Computed values

With HSE06 ΔSCF on r2SCAN geometries, we obtain for a Ga atom (neighbours O at 1.80, 1.84 and 1.91 Å; H at 1.59 Å; nearest metal Ga at 3.02 Å; 1.59 Å from the defect) at an O vacancy holding one H (charge -1; as H on metal; the missing O was bonded to 2 Ga and 2 Zn; nearest metals Zn at 1.3 Å, Zn at 1.6 Å, Ga at 2.3 Å, In at 2.8 Å and Ga at 3.2 Å) in melt-quenched amorphous InGaZnO4 (quench rate 3 K/ps) (remark: not checked against measurements; a learned potential made the glass; it may ionize in a larger cell; metals trap two of the electrons, and in HSE06 such forms are almost never as stable as charge +1; without the cell's charged background, about 0.2 eV higher per unit of positive charge) a Ga 2p BE shift vs. mean Ga BE of the defect-free film of -0.36 eV.